Compound  Case  Method  Result
gaseous V(OMe)2  name: dimethoxovanadium  ωB97M-V//ωB97X-D3(BJ)  V 4s component of the MO hosting the attached electron after geometry relaxation of the anion 59 %; V 3d component of the MO hosting the attached electron after geometry relaxation of the anion 26 %; fraction of the excess-electron orbital not spanned by the occupied free-atom shells at the anion equilibrium geometry 13 %; rms radius of the added electron's orbital at the anion equilibrium geometry 2.7 Å
gaseous V(OMe)  name: methoxovanadium  ωB97M-V//ωB97X-D3(BJ)  V 4s component of the MO hosting the attached electron after geometry relaxation of the anion 77 %; fraction of the excess-electron orbital not spanned by the occupied free-atom shells at the anion equilibrium geometry 18 %; rms radius of the added electron's orbital at the anion equilibrium geometry 2.7 Å
gaseous V(NH2)  name: amidovanadium  ωB97M-V//ωB97X-D3(BJ)  V 4s component of the MO hosting the attached electron after geometry relaxation of the anion 74 %; fraction of the excess-electron orbital not spanned by the occupied free-atom shells at the anion equilibrium geometry 20 %; rms radius of the added electron's orbital at the anion equilibrium geometry 2.8 Å